Computed values

When a neutral Pd monovacancy (site 2 of 3) in Ge3 In1 La2 Pd4 (P-4m2, #115) (30 atoms per supercell) is calculated with hybrid DFT (HSE06), the density of states N(E) averaged over approximately EF ± 0.4 eV is 0.465 states/eV per atom.

When a neutral C monovacancy (next to 3 Hf and 3 Zr) in C2 Hf3 Sn2 Zr1 (P3m1, #156) (32 atoms per supercell) is calculated with DFT-PBEsol, the density of states N(E) averaged over approximately EF ± 0.4 eV is 0.430 states/eV per atom.

We ran BEEF-vdW on HfTe (P4/nmm) and found that its density of states N(E) averaged over approximately EF ± 0.4 eV is 0.713 states/eV per atom, its G_VRH is 28.06 GPa, its VRH Young's modulus is 69.23 GPa, its single-crystal elastic constant C11 is 132.7 GPa, its single-crystal elastic constant C12 is 82.42 GPa and its single-crystal elastic constant C13 is 15.53 GPa.

When W substituting for Ti in TiVRu (I4mm) (1 in 9) is calculated with DFT-PBEsol, the density of states N(E) averaged over approximately EF ± 0.4 eV is 0.542 states/eV per atom.